DFT results

## KCaBr3 (space group Pnma)
r2SCAN+rVV10 results
energy above hull: 9 meV/atom
cohesive energy: 3.71 eV/atom
density: 3.27 g/cm³